First-principles data

Sc on Si's site next to Sc on Si's site in 4H-SiC (P63mc) (4H polytype, charge -1, spin 1/2, on the quasi-cubic site of Si and the quasi-cubic site of Si, about C1 symmetry, nucleus: Sc with 4 C at 2.09 to 2.14 Å, part of the defect, 2.09 Å from the atom with the most spin) was studied in DD-PBE0 on HSE06 geometries (remark: transition-metal guests' couplings missed their lab check), where its Fermi contact hyperfine coupling of ⁴⁵Sc equals 11.8 MHz and its axial ⁴⁵Sc HFC parameter b (A$_∥$ = A$_{iso}$ + 2b) equals 28.5 MHz.
The Sc$_\text{Al}$–Hf$_\text{Al}$ center in aluminum nitride (AlN) (charge -1, spin 1, about Cs symmetry, nucleus: Sc with 4 N at 2.09 to 2.15 Å, part of the defect, 2.79 Å from the atom with the most spin) was studied in HSE06 (remark: transition-metal guests' couplings missed their lab check; the orbital term is left out, and may be large), where its Fermi contact hyperfine coupling of ⁴⁵Sc equals 9.22 MHz and its axial ⁴⁵Sc HFC parameter b (A$_∥$ = A$_{iso}$ + 2b) equals 8.42 MHz.
Within r2SCAN on HSE06 geometries, Sc$_\text{La}$ in hexagonal lanthanum oxide (charge +1, spin 1/2, about Cs symmetry, nucleus: Sc with 4 O at 1.99 to 2.02 Å, part of the defect, 3.15 Å from the atom with the most spin) (remark: transition-metal guests' couplings missed their lab check) is found to have a Fermi contact hyperfine coupling of ⁴⁵Sc of -8.72 MHz and an axial ⁴⁵Sc HFC parameter b (A$_∥$ = A$_{iso}$ + 2b) of -0.59 MHz.
Within r2SCAN on HSE06 geometries, Sc$_\text{Hf}$ in HZO (HfZrO$_4$) (No. 7) (polar orthorhombic phase, Hf and Zr in alternate (001) planes, charge +1, spin 1, about C1 symmetry, nucleus: Sc with 7 O at 2.08 to 2.25 Å, part of the defect, 2.15 Å from the atom with the most spin) (remark: transition-metal guests' couplings missed their lab check; a lower, rearranged state exists) is found to have a Fermi contact hyperfine coupling of ⁴⁵Sc of -13.8 MHz and an axial ⁴⁵Sc HFC parameter b (A$_∥$ = A$_{iso}$ + 2b) of 0.38 MHz.